Relaxed structures from a DFT study of Pt on Zr's site in HfZrO4 (P-1)

They can include metastable forms and reference structures, such as a clean host or a free molecule. Learned potentials proposed many of the starting structures, and made any amorphous part.

A periodic cell (Hf24O96PtZr23, charge -1, atomic moments summing to 1 μB), relaxed in r2SCAN:
144
Lattice="4.2063 -10.4216 -5.2528 -4.2767 -10.3946 5.2606 -6.9153 -0.0147 -10.4522" pbc="T T T"
Zr -3.611 -10.67 -14.175
O -2.493 -9.151 -12.921
O -4.363 -11.316 -12.267
Pt -0.843 -10.362 -12.252
O -4.306 -6.12 -12.262
Hf -3.152 -12.793 -11.565
Hf -3.098 -7.662 -11.519
O -4.875 -13.889 -11.263
O -4.87 -8.684 -11.259
O -6.736 -16.905 -10.55
O -6.724 -11.699 -10.561
O -1.601 -11.613 -10.641
O -6.716 -6.501 -10.563
O -6.695 -1.295 -10.595
O -2.194 -8.976 -10.16
O -3.935 -17.354 -9.651
O -3.899 -12.149 -9.662
O -3.941 -6.905 -9.662
Hf -5.615 -13.227 -9.369
Hf -0.482 -8.072 -9.408
Hf -5.613 -8.029 -9.365
Hf -5.594 -2.868 -9.389
Hf -5.653 -18.433 -9.337
Zr -2.7 -10.593 -8.976
Zr -7.86 -15.854 -8.904
Zr -2.729 -15.838 -8.943
Zr -7.845 -10.64 -8.917
Zr -2.691 -5.45 -8.949
Zr -7.83 -5.443 -8.917
O -4.465 -14.746 -8.663
O 0.702 -9.552 -8.659
O -4.416 -4.336 -8.65
O -4.474 -9.546 -8.65
O -1.129 -11.769 -7.987
O -1.117 -6.581 -7.966
O -6.349 -1.513 -8.033
O -6.28 -17.006 -7.932
O -6.262 -11.778 -7.942
O -6.252 -6.585 -7.943
O -6.764 -14.268 -7.707
O -1.637 -14.257 -7.738
O -6.767 -9.067 -7.701
O -1.593 -9.088 -7.671
O -6.742 -3.919 -7.703
O -3.441 -16.467 -7.022
O -8.57 -11.293 -7.002
O -3.435 -11.287 -7.029
O 1.704 -11.308 -7.049
O -8.567 -6.103 -7.005
O -3.417 -6.096 -7.022
Zr -5.18 -15.392 -6.731
Zr -5.157 -10.188 -6.74
Zr -0.023 -10.2 -6.747
Zr -5.147 -4.988 -6.738
Hf -2.333 -18.03 -6.302
Hf -7.396 -12.803 -6.294
Hf -2.269 -12.792 -6.334
Hf -7.386 -7.6 -6.291
Hf -2.24 -7.605 -6.317
O -4.022 -19.028 -5.996
O -9.111 -13.886 -6.026
O -3.986 -13.873 -6.031
O -9.101 -8.681 -5.986
O -3.967 -8.672 -6.023
O 1.172 -8.685 -6.035
O -3.95 -3.462 -6.037
O -0.698 -11.701 -5.354
O -5.852 -16.853 -5.324
O -0.708 -16.901 -5.344
O -5.824 -11.691 -5.324
O -5.817 -6.481 -5.328
O -0.675 -6.495 -5.345
O -6.31 -14.319 -5.089
O -1.179 -14.342 -5.119
O -6.285 -9.132 -5.092
O -1.148 -9.138 -5.093
O -6.269 -3.903 -5.1
O -1.132 -3.944 -5.117
O 2.098 -12.156 -4.455
O -3.031 -17.342 -4.404
O -3.014 -12.151 -4.421
O -8.164 -12.133 -4.397
O 2.134 -6.952 -4.436
O -2.998 -6.949 -4.412
O -2.963 -1.763 -4.411
Hf 0.391 -13.235 -4.152
Hf -4.726 -13.238 -4.127
Hf -4.72 -8.018 -4.121
Hf 0.414 -8.027 -4.139
Hf -4.707 -2.789 -4.148
Zr -1.832 -15.849 -3.712
Zr -6.91 -10.651 -3.691
Zr -1.822 -10.638 -3.705
Zr -1.814 -5.429 -3.704
O -3.56 -14.742 -3.419
O 1.561 -14.745 -3.439
O -8.619 -9.478 -3.41
O -3.548 -9.534 -3.418
O 1.579 -9.535 -3.433
O -3.545 -4.321 -3.433
O -0.252 -16.977 -2.721
O -5.337 -11.776 -2.716
O -0.244 -11.772 -2.736
O -5.356 -6.555 -2.723
O -0.225 -6.566 -2.731
O -0.758 -19.466 -2.48
O -5.863 -14.262 -2.471
O -0.741 -14.26 -2.492
O -5.843 -9.052 -2.476
O -0.729 -9.053 -2.487
O -0.702 -3.857 -2.503
O -2.554 -16.492 -1.779
O -7.573 -11.285 -1.755
O -2.539 -11.283 -1.78
O -2.533 -6.079 -1.789
Zr -4.285 -15.403 -1.504
Zr 0.843 -15.387 -1.513
Zr -4.275 -10.183 -1.494
Zr 0.855 -10.183 -1.515
Zr -4.272 -4.984 -1.508
Zr 0.891 -5.008 -1.529
Hf -1.39 -18.003 -1.07
Hf -1.373 -12.801 -1.078
Hf -1.365 -7.591 -1.078
Hf -1.342 -2.395 -1.093
Hf -6.487 -12.817 -1.044
O -3.094 -13.873 -0.792
O -3.078 -8.669 -0.789
O -3.064 -3.473 -0.798
O -4.92 -11.691 -0.089
O -0.299 -19.532 0.149
O -0.281 -14.331 0.127
O -5.395 -9.129 0.146
O -0.277 -9.125 0.126
O -0.248 -3.935 0.111
O -2.122 -12.15 0.826
O -2.116 -6.945 0.822
Hf -3.841 -13.222 1.113
Hf -3.837 -8.013 1.11
Zr -6.067 -10.626 1.546
O -2.675 -14.74 1.812
O -2.664 -9.528 1.818
O -4.477 -11.759 2.518
Zr -3.383 -10.176 3.743

A periodic cell (Hf24O96PtZr23, charge +1, atomic moments summing to 0.9 μB), relaxed in r2SCAN:
144
Lattice="4.2063 -10.4216 -5.2528 -4.2767 -10.3946 5.2606 -6.9153 -0.0147 -10.4522" pbc="T T T"
Zr -3.635 -10.659 -14.19
O -2.43 -9.169 -12.872
O -4.322 -11.317 -12.298
Pt -0.831 -10.327 -12.251
O -4.317 -6.113 -12.268
Hf -3.15 -12.776 -11.54
Hf -3.132 -7.64 -11.504
O -4.868 -13.882 -11.267
O -4.871 -8.695 -11.257
O -1.581 -11.538 -10.651
O -6.74 -16.904 -10.568
O -6.716 -11.701 -10.572
O -6.727 -6.5 -10.572
O -6.692 -1.292 -10.559
O -2.21 -8.964 -10.146
O -3.938 -17.353 -9.672
O -3.881 -12.152 -9.66
O -3.956 -6.892 -9.67
Hf -5.656 -18.4 -9.372
Hf -5.617 -13.231 -9.377
Hf -5.634 -8.021 -9.37
Hf -5.568 -2.841 -9.406
Hf -0.552 -8.067 -9.344
Zr -2.732 -15.837 -8.955
Zr -2.715 -10.583 -8.959
Zr -7.879 -15.85 -8.918
Zr -7.852 -10.64 -8.931
Zr -7.843 -5.429 -8.937
Zr -2.705 -5.441 -8.949
O -4.46 -14.752 -8.663
O 0.679 -9.553 -8.688
O -4.416 -4.318 -8.652
O -4.478 -9.534 -8.649
O -6.264 -11.777 -7.954
O -1.141 -11.781 -7.992
O -1.137 -6.591 -7.961
O -6.257 -6.546 -7.955
O -6.309 -17.017 -7.943
O -6.115 -1.33 -7.949
O -6.762 -14.273 -7.72
O -1.647 -14.279 -7.738
O -1.599 -9.082 -7.667
O -6.77 -9.049 -7.716
O -6.732 -3.798 -7.738
O -3.499 -16.566 -7.061
O 1.695 -11.311 -7.053
O -8.569 -11.293 -7.008
O -3.441 -11.289 -7.025
O -8.565 -6.08 -7.015
O -3.43 -6.083 -7.022
Zr -5.161 -10.186 -6.757
Zr -5.157 -4.974 -6.75
Zr -5.196 -15.403 -6.741
Zr -0.029 -10.211 -6.745
Hf -2.292 -18.029 -6.351
Hf -7.391 -12.806 -6.315
Hf -2.278 -12.804 -6.337
Hf -7.39 -7.583 -6.314
Hf -2.258 -7.599 -6.304
O -4.149 -19.257 -6.084
O -9.107 -13.882 -6.013
O -3.984 -13.907 -6.034
O -9.098 -8.678 -5.993
O -3.978 -8.668 -6.025
O 1.165 -8.695 -6.041
O -3.949 -3.465 -6.034
O -0.75 -16.926 -5.375
O -0.71 -11.708 -5.357
O -5.849 -16.873 -5.325
O -5.807 -11.701 -5.341
O -5.824 -6.469 -5.332
O -0.684 -6.491 -5.344
O -1.185 -14.365 -5.123
O -6.314 -14.329 -5.098
O -6.292 -9.131 -5.109
O -1.158 -9.14 -5.094
O -6.267 -3.881 -5.109
O -1.145 -3.937 -5.121
O -3.091 -17.409 -4.505
O 2.118 -6.941 -4.459
O -3.023 -12.169 -4.422
O 2.103 -12.159 -4.446
O -8.141 -12.123 -4.413
O -3.009 -6.947 -4.41
O -2.974 -1.748 -4.433
Hf 0.374 -13.242 -4.155
Hf -4.728 -13.254 -4.135
Hf -4.719 -8.02 -4.135
Hf 0.404 -8.024 -4.147
Hf -4.697 -2.796 -4.139
Zr -1.867 -15.882 -3.738
Zr -6.871 -10.654 -3.743
Zr -1.832 -10.643 -3.711
Zr -1.812 -5.428 -3.699
O -3.582 -14.776 -3.439
O 1.557 -14.737 -3.444
O -8.633 -9.496 -3.413
O -3.573 -9.547 -3.424
O 1.598 -9.521 -3.437
O -3.547 -4.315 -3.429
O -0.271 -16.979 -2.748
O -5.387 -11.786 -2.71
O -0.244 -11.775 -2.741
O -5.374 -6.578 -2.713
O -0.232 -6.568 -2.734
O -0.762 -19.471 -2.484
O -5.863 -14.276 -2.474
O -0.764 -14.272 -2.509
O -5.88 -9.082 -2.479
O -0.723 -9.064 -2.494
O -0.711 -3.858 -2.506
O -2.585 -16.532 -1.826
O -7.672 -11.334 -1.801
O -2.549 -11.293 -1.791
O -2.543 -6.085 -1.794
Zr -4.284 -15.406 -1.502
Zr 0.833 -15.38 -1.53
Zr -4.27 -10.197 -1.494
Zr 0.852 -10.188 -1.521
Zr -4.265 -4.977 -1.508
Zr 0.88 -5.002 -1.531
Hf -1.399 -18.008 -1.081
Hf -1.376 -12.807 -1.086
Hf -1.369 -7.597 -1.084
Hf -1.341 -2.398 -1.091
Hf -6.479 -12.849 -1.033
O -3.097 -13.886 -0.797
O -3.092 -8.673 -0.795
O -3.065 -3.47 -0.797
O -4.931 -11.691 -0.091
O -0.278 -14.33 0.116
O -5.425 -9.134 0.128
O -0.282 -9.128 0.115
O -0.241 -3.928 0.103
O -0.302 -19.524 0.159
O -2.124 -12.15 0.814
O -2.13 -6.935 0.812
Hf -3.841 -13.216 1.112
Hf -3.836 -8.023 1.105
Zr -6.069 -10.625 1.551
O -2.68 -14.731 1.814
O -2.669 -9.529 1.814
O -4.476 -11.76 2.529
Zr -3.379 -10.178 3.738

A periodic cell (Hf12O48PtZr11, charge +2), relaxed in HSE06 with forces of up to 0.22 eV/Å left:
72
Lattice="-6.0065 5.1987 -5.2178 -6.0416 -5.2094 -5.2139 -3.3502 0.0228 10.493" pbc="T T T"
O -8.694 -0.831 -6.975
Pt -10.288 0.208 -6.787
Hf -7.377 -2.426 -6.268
Hf -7.348 2.783 -6.335
O -9.103 1.628 -6.003
O -10.883 -1.184 -5.35
O -11.327 1.176 -5.26
O -6.291 -3.909 -5.069
O -6.239 1.273 -5.114
O -8.115 3.447 -4.45
O -8.102 -1.714 -4.413
Hf -9.806 -2.817 -4.1
Hf -9.81 2.385 -4.123
Zr -6.937 -0.185 -3.706
Zr -12.065 -0.24 -3.639
O -8.631 0.907 -3.374
O -10.481 -1.35 -2.701
O -5.388 -1.341 -2.723
O -5.238 3.965 -2.648
O -10.974 1.357 -2.521
O -5.798 1.408 -2.501
O -5.786 -3.912 -2.438
O -12.793 -0.905 -1.775
O -7.671 -0.855 -1.792
O -2.538 -0.91 -1.813
O -7.643 4.291 -1.837
Zr -14.491 0.217 -1.45
Zr -9.375 0.238 -1.502
Zr -4.228 0.226 -1.516
Hf -6.516 -2.337 -1.069
Hf -6.46 2.824 -1.062
O -8.189 -3.484 -0.757
O -8.18 1.735 -0.767
O -3.035 1.712 -0.778
O -10.023 -1.255 -0.067
O -4.921 -1.273 -0.105
O -5.347 1.305 0.139
O -10.509 1.272 0.152
O -7.201 -1.745 0.829
O -7.166 3.468 0.824
O -12.354 -1.661 0.859
Hf -8.942 -2.821 1.137
Hf -8.914 2.394 1.12
Zr -0.93 -0.235 1.513
Zr -11.133 -0.19 1.555
Zr -6.019 -0.206 1.553
O -2.581 0.905 1.834
O -7.739 -4.31 1.866
O -7.744 0.879 1.852
O -12.901 0.949 2.04
O -4.448 -1.336 2.515
O -9.7 -1.333 2.564
O -9.563 3.853 2.554
O -10.049 -3.858 2.804
O -10.058 1.346 2.762
O -4.901 1.343 2.766
O -6.789 -0.901 3.434
Zr -3.338 0.218 3.737
Zr -8.465 0.242 3.751
Hf -5.583 -2.373 4.162
Hf -5.539 2.821 4.176
O -7.271 -3.522 4.543
O -7.262 1.73 4.494
O -4.011 -1.265 5.143
O -9.136 -1.258 5.151
O -9.146 3.946 5.179
O -4.461 1.285 5.392
O -6.331 -1.707 6.058
Hf -8.062 -2.731 6.347
Hf -7.994 2.412 6.353
Zr -5.13 -0.207 6.796
O -6.837 0.905 7.093

A periodic cell (Hf12O48PtZr11, charge +1, net moment 1 μB), relaxed in HSE06 with forces of up to 0.31 eV/Å left:
72
Lattice="-6.0065 5.1987 -5.2178 -6.0416 -5.2094 -5.2139 -3.3502 0.0228 10.493" pbc="T T T"
O -8.543 -0.958 -7.062
Pt -10.193 0.078 -6.985
Hf -7.356 -2.429 -6.279
O -9.233 1.463 -6.077
O -10.928 -1.091 -5.396
O -6.266 1.259 -5.113
O -6.278 -3.932 -5.048
O -11.538 1.488 -4.843
O -8.147 3.427 -4.502
O -8.106 -1.724 -4.416
Hf -9.821 -2.794 -4.107
Hf -9.898 2.392 -4.031
Zr -6.937 -0.218 -3.682
Zr -12.041 -0.147 -3.681
O -8.646 0.897 -3.411
O -5.367 -1.368 -2.705
O -10.486 -1.335 -2.726
O -5.216 3.901 -2.739
O -5.792 1.393 -2.492
O -5.772 -3.952 -2.375
O -10.914 1.348 -2.376
O -7.66 4.273 -1.871
O -2.571 -0.976 -1.828
O -12.797 -0.879 -1.779
O -7.653 -0.882 -1.803
Zr -14.476 0.231 -1.45
Zr -9.33 0.229 -1.473
Zr -4.241 0.231 -1.504
Hf -6.435 2.863 -1.055
Hf -6.454 -2.402 -1.014
O -8.186 -3.496 -0.753
O -8.148 1.737 -0.757
O -3.032 1.697 -0.773
O -10.033 -1.263 -0.093
O -4.9 -1.22 -0.085
O -5.358 1.342 0.143
O -10.463 1.283 0.192
O -12.347 -1.693 0.82
O -7.286 -1.632 0.805
O -7.177 3.53 0.801
Hf -8.935 -2.818 1.127
Hf -8.889 2.411 1.119
Zr -11.088 -0.232 1.535
Zr -6.045 -0.189 1.55
Zr -0.955 -0.246 1.502
O -2.599 0.905 1.825
O -7.779 -4.294 1.889
O -12.841 0.913 1.882
O -7.731 0.93 1.88
O -9.601 -1.35 2.546
O -4.476 -1.333 2.536
O -9.567 3.851 2.558
O -10.08 -3.874 2.811
O -10.061 1.336 2.79
O -4.9 1.354 2.765
O -6.778 -0.886 3.44
Zr -3.346 0.239 3.736
Zr -8.474 0.227 3.758
Hf -5.561 2.844 4.146
Hf -5.587 -2.367 4.199
Hf -10.652 2.834 4.156
O -7.294 -3.479 4.518
O -7.275 1.727 4.478
O -4.006 -1.248 5.149
O -9.131 -1.265 5.17
O -9.155 3.933 5.154
O -4.47 1.289 5.385
O -6.334 -1.704 6.069
Hf -7.989 2.383 6.336
Hf -8.064 -2.762 6.378
Zr -5.126 -0.207 6.794
O -6.835 0.891 7.093

A periodic cell (Hf12O48PtZr11), relaxed in HSE06 with forces of up to 0.35 eV/Å left:
72
Lattice="-6.0065 5.1987 -5.2178 -6.0416 -5.2094 -5.2139 -3.3502 0.0228 10.493" pbc="T T T"
O -8.488 -0.888 -7.018
Pt -10.193 0.097 -6.988
Hf -7.354 -2.414 -6.282
Hf -7.419 2.753 -6.318
O -9.174 1.606 -6.046
O -10.915 -1.1 -5.381
O -6.276 -3.941 -5.058
O -6.254 1.248 -5.109
O -11.559 1.461 -4.858
O -8.132 3.44 -4.455
O -8.095 -1.74 -4.398
Hf -9.83 -2.785 -4.112
Hf -9.863 2.341 -4.111
Zr -12.043 -0.154 -3.676
Zr -6.932 -0.223 -3.68
O -8.63 0.878 -3.374
O -5.357 -1.364 -2.71
O -10.484 -1.338 -2.713
O -5.237 3.878 -2.73
O -5.807 1.381 -2.489
O -5.786 -3.939 -2.398
O -10.915 1.331 -2.389
O -12.802 -0.879 -1.766
O -7.643 -0.884 -1.787
O -2.549 -0.897 -1.812
O -7.65 4.297 -1.847
Zr -9.325 0.232 -1.468
Zr -4.244 0.239 -1.505
Zr -14.507 0.206 -1.448
Hf -6.426 2.87 -1.052
Hf -6.442 -2.413 -1.025
O -8.198 -3.488 -0.767
O -8.146 1.745 -0.753
O -3.053 1.745 -0.797
O -10.033 -1.266 -0.086
O -4.91 -1.214 -0.096
O -5.359 1.336 0.143
O -10.467 1.28 0.189
O -12.351 -1.698 0.843
O -7.278 -1.652 0.815
O -7.176 3.518 0.815
Hf -8.934 -2.82 1.124
Hf -8.897 2.411 1.132
Zr -11.094 -0.231 1.547
Zr -6.031 -0.206 1.542
Zr -0.931 -0.241 1.507
O -2.611 0.893 1.807
O -7.793 -4.317 1.882
O -12.831 0.918 1.874
O -7.726 0.918 1.871
O -9.581 -1.347 2.542
O -4.47 -1.348 2.515
O -9.588 3.852 2.545
O -10.086 -3.862 2.805
O -10.048 1.335 2.778
O -4.905 1.353 2.76
O -6.769 -0.883 3.445
Zr -3.35 0.229 3.723
Zr -8.473 0.23 3.756
Hf -5.581 -2.379 4.182
Hf -5.559 2.842 4.152
O -7.302 -3.485 4.504
O -7.27 1.73 4.469
O -4.007 -1.254 5.136
O -9.127 -1.267 5.167
O -9.166 3.927 5.158
O -4.474 1.284 5.38
O -6.329 -1.715 6.072
Hf -8.019 2.388 6.331
Hf -8.06 -2.776 6.381
Zr -5.132 -0.208 6.789
O -6.853 0.889 7.078

A periodic cell (Hf12O48PtZr11, charge -1, net moment 1 μB), relaxed in HSE06 with forces of up to 0.15 eV/Å left:
72
Lattice="-6.0065 5.1987 -5.2178 -6.0416 -5.2094 -5.2139 -3.3502 0.0228 10.493" pbc="T T T"
O -8.45 -0.891 -7.011
Pt -10.182 0.07 -6.982
Hf -7.346 -2.41 -6.28
Hf -7.403 2.788 -6.295
O -9.095 1.778 -5.976
O -10.935 -1.16 -5.377
O -6.267 -3.937 -5.067
O -6.253 1.248 -5.097
O -11.537 1.454 -4.863
O -8.096 -1.744 -4.398
O -8.11 3.502 -4.416
Hf -9.841 -2.781 -4.121
Hf -9.819 2.356 -4.127
Zr -12.035 -0.163 -3.696
Zr -6.922 -0.238 -3.665
O -8.614 0.878 -3.364
O -5.451 3.713 -2.804
O -5.341 -1.391 -2.702
O -10.479 -1.334 -2.712
O -5.814 1.28 -2.46
O -5.81 -3.945 -2.418
O -10.911 1.327 -2.39
O -12.792 -0.872 -1.774
O -7.652 -0.91 -1.787
O -2.518 -0.859 -1.817
O -7.68 4.32 -1.798
Zr -14.503 0.213 -1.46
Zr -9.334 0.225 -1.469
Zr -4.238 0.23 -1.496
Hf -6.444 2.853 -1.076
Hf -6.427 -2.435 -1.031
O -8.2 -3.479 -0.762
O -8.158 1.733 -0.755
O -3.05 1.746 -0.8
O -10.044 -1.265 -0.079
O -4.912 -1.212 -0.094
O -5.361 1.323 0.146
O -10.47 1.278 0.19
O -7.269 -1.657 0.815
O -7.186 3.511 0.817
O -12.368 -1.701 0.851
Hf -8.929 -2.815 1.122
Hf -8.904 2.411 1.131
Zr -6.029 -0.209 1.54
Zr -0.911 -0.231 1.53
Zr -11.114 -0.228 1.564
O -2.625 0.909 1.823
O -7.782 -4.314 1.866
O -12.808 0.934 1.862
O -7.731 0.91 1.861
O -9.556 -1.34 2.54
O -4.475 -1.337 2.516
O -9.572 3.875 2.518
O -10.077 -3.849 2.794
O -10.037 1.354 2.785
O -4.929 1.368 2.759
O -6.77 -0.879 3.446
Zr -3.356 0.239 3.719
Zr -8.48 0.231 3.75
Hf -5.577 -2.38 4.173
Hf -5.571 2.846 4.158
O -7.301 -3.476 4.488
O -7.279 1.734 4.45
O -4.016 -1.255 5.13
O -9.138 3.95 5.129
O -9.122 -1.263 5.175
O -4.478 1.29 5.378
O -6.33 -1.709 6.066
Hf -8.045 2.372 6.335
Hf -8.049 -2.8 6.389
Zr -5.133 -0.205 6.782
O -6.855 0.89 7.074

A periodic cell (Hf12O48PtZr11, charge -2), relaxed in HSE06:
72
Lattice="-6.0065 5.1987 -5.2178 -6.0416 -5.2094 -5.2139 -3.3502 0.0228 10.493" pbc="T T T"
O -8.463 -0.78 -6.881
Hf -7.352 -2.39 -6.29
Hf -7.313 2.856 -6.301
O -9.078 1.922 -6.096
Pt -9.955 0.173 -5.923
O -10.981 -1.424 -5.273
O -6.268 -3.953 -5.172
O -6.259 1.264 -5.094
O -11.426 1.27 -5.043
O -8.066 3.505 -4.411
O -8.069 -1.794 -4.345
Hf -9.821 -2.853 -4.094
Hf -9.745 2.399 -4.128
Zr -12.045 -0.252 -3.658
Zr -6.902 -0.245 -3.661
O -8.538 0.944 -3.32
O -5.479 3.697 -2.79
O -10.452 -1.356 -2.684
O -5.286 -1.333 -2.696
O -6.044 -3.732 -2.643
O -10.912 1.321 -2.45
O -5.799 1.264 -2.447
O -7.639 -0.903 -1.771
O -2.46 -0.808 -1.795
O -7.657 4.328 -1.755
O -12.761 -0.858 -1.746
Zr -9.357 0.213 -1.467
Zr -4.226 0.201 -1.488
Zr -14.498 0.252 -1.487
Hf -6.434 -2.445 -1.113
Hf -6.455 2.813 -1.107
O -8.218 -3.462 -0.781
O -3.055 1.758 -0.805
O -8.171 1.71 -0.746
O -10.039 -1.267 -0.066
O -4.899 -1.285 -0.091
O -5.355 1.226 0.15
O -10.492 1.277 0.16
O -7.213 -1.747 0.845
O -7.216 3.472 0.844
O -12.332 -1.776 0.897
Hf -8.949 -2.792 1.124
Hf -8.926 2.383 1.124
Zr -6.032 -0.243 1.539
Zr -11.279 -0.162 1.632
Zr -0.813 -0.189 1.575
O -12.901 0.874 1.638
O -7.758 -4.334 1.818
O -2.661 0.809 1.806
O -7.751 0.863 1.837
O -4.462 -1.367 2.515
O -9.553 3.884 2.52
O -9.587 -1.339 2.565
O -10.068 -3.829 2.746
O -10.038 1.388 2.78
O -4.935 1.357 2.766
O -6.746 -0.846 3.466
Zr -8.489 0.225 3.745
Zr -3.34 0.225 3.722
Hf -5.583 -2.39 4.172
Hf -5.56 2.822 4.192
O -7.34 -3.395 4.379
O -7.297 1.75 4.44
O -4.007 -1.262 5.129
O -9.077 3.967 5.133
O -9.136 -1.242 5.175
O -4.479 1.278 5.368
O -6.315 -1.716 6.071
Hf -8.071 -2.832 6.38
Hf -8.046 2.388 6.37
Zr -5.145 -0.205 6.772
O -6.858 0.879 7.073

A periodic cell (Hf12O48PtZr11, charge -3, net moment 1 μB), relaxed in HSE06 with forces of up to 0.20 eV/Å left:
72
Lattice="-6.0065 5.1987 -5.2178 -6.0416 -5.2094 -5.2139 -3.3502 0.0228 10.493" pbc="T T T"
O -8.39 -0.882 -6.988
Hf -7.323 -2.406 -6.301
Hf -7.323 2.851 -6.288
O -9.07 1.922 -6.075
Pt -9.94 0.123 -5.819
O -6.244 -3.978 -5.164
O -11.019 -1.477 -5.213
O -6.255 1.255 -5.087
O -11.631 1.452 -4.918
O -8.068 3.507 -4.408
O -8.04 -1.817 -4.337
Hf -9.77 2.353 -4.159
Hf -9.813 -2.844 -4.085
Zr -12.01 -0.219 -3.693
Zr -6.906 -0.245 -3.653
O -8.505 0.975 -3.28
O -5.476 3.694 -2.779
O -10.427 -1.353 -2.671
O -5.28 -1.332 -2.699
O -6.038 -3.741 -2.638
O -10.903 1.301 -2.428
O -5.792 1.266 -2.441
O -12.754 -0.855 -1.763
O -7.641 -0.894 -1.776
O -2.464 -0.811 -1.795
O -7.659 4.329 -1.752
Zr -14.485 0.24 -1.496
Zr -9.353 0.213 -1.459
Zr -4.228 0.205 -1.48
Hf -6.434 -2.446 -1.11
Hf -6.464 2.81 -1.092
O -8.244 -3.445 -0.801
O -3.046 1.751 -0.792
O -8.159 1.701 -0.718
O -10.057 -1.264 -0.061
O -4.89 -1.267 -0.096
O -5.354 1.219 0.155
O -10.477 1.289 0.164
O -7.267 -1.664 0.816
O -7.252 3.513 0.833
O -12.347 -1.778 0.871
Hf -8.94 -2.793 1.123
Hf -8.92 2.388 1.141
Zr -6.026 -0.246 1.537
Zr -11.265 -0.191 1.636
Zr -0.813 -0.204 1.575
O -12.887 0.868 1.629
O -7.777 -4.333 1.823
O -2.661 0.798 1.807
O -7.726 0.897 1.862
O -4.471 -1.383 2.515
O -9.559 3.884 2.527
O -9.489 -1.353 2.554
O -10.077 -3.839 2.752
O -10.038 1.378 2.79
O -4.93 1.36 2.763
O -6.733 -0.841 3.475
Zr -8.487 0.219 3.742
Zr -3.348 0.223 3.718
Hf -5.573 -2.395 4.171
Hf -5.561 2.828 4.179
O -7.334 -3.396 4.377
O -7.294 1.747 4.443
O -4.009 -1.258 5.13
O -9.068 3.954 5.137
O -9.124 -1.249 5.177
O -4.485 1.277 5.369
O -6.309 -1.722 6.075
Hf -8.067 -2.84 6.389
Hf -8.047 2.385 6.371
Zr -5.14 -0.205 6.774
O -6.853 0.879 7.072

A periodic cell (Hf12O48PtZr11, charge -4), relaxed in HSE06:
72
Lattice="-6.0065 5.1987 -5.2178 -6.0416 -5.2094 -5.2139 -3.3502 0.0228 10.493" pbc="T T T"
Pt -9.537 1.15 -7.455
O -8.431 -1.022 -7.095
Hf -7.35 -2.412 -6.317
Hf -7.366 2.808 -6.265
O -8.935 1.705 -5.718
O -6.304 -3.991 -5.199
O -10.999 -1.384 -5.161
O -6.23 1.24 -5.044
O -11.476 1.384 -4.906
O -8.095 -1.753 -4.376
O -8.082 3.509 -4.35
Hf -9.842 -2.794 -4.115
Hf -9.813 2.358 -4.036
Zr -12.001 -0.217 -3.694
Zr -6.921 -0.243 -3.636
O -8.599 0.88 -3.273
O -5.47 3.714 -2.771
O -6.182 -3.697 -2.675
O -5.324 -1.298 -2.7
O -10.431 -1.334 -2.643
O -10.911 1.324 -2.38
O -5.8 1.298 -2.428
O -2.486 -0.849 -1.78
O -7.623 -0.901 -1.721
O -12.743 -0.84 -1.716
O -7.642 4.355 -1.723
Zr -14.474 0.236 -1.457
Zr -4.239 0.198 -1.485
Zr -9.331 0.211 -1.408
Hf -6.392 -2.478 -1.072
Hf -6.401 2.872 -1.046
O -8.204 -3.455 -0.763
O -3.059 1.725 -0.789
O -8.158 1.741 -0.733
O -10.026 -1.282 -0.059
O -4.855 -1.282 -0.08
O -5.364 1.226 0.144
O -10.494 1.289 0.208
O -12.284 -1.88 0.88
O -7.207 -1.717 0.863
O -7.249 3.512 0.87
Hf -8.919 -2.812 1.141
O -13.214 0.55 1.159
Hf -8.915 2.393 1.151
Zr -6.017 -0.226 1.541
Zr -11.281 -0.255 1.622
Zr -0.825 -0.201 1.56
O -7.783 -4.369 1.822
O -2.688 0.816 1.811
O -7.703 0.88 1.823
O -9.459 -1.343 2.536
O -9.569 3.895 2.524
O -4.462 -1.351 2.558
O -10.085 -3.845 2.732
O -9.911 1.387 2.828
O -4.937 1.379 2.756
O -6.692 -0.787 3.481
Zr -3.327 0.24 3.718
Zr -8.464 0.22 3.752
Hf -5.588 -2.373 4.182
Hf -5.552 2.819 4.181
O -7.408 -3.275 4.254
O -7.295 1.756 4.438
O -4.007 -1.258 5.149
O -9.106 3.912 5.125
O -9.163 -1.242 5.179
O -4.465 1.262 5.359
O -6.335 -1.712 6.041
Hf -8.1 -2.806 6.325
Hf -8.049 2.391 6.387
Zr -5.133 -0.214 6.784
O -6.864 0.855 7.076
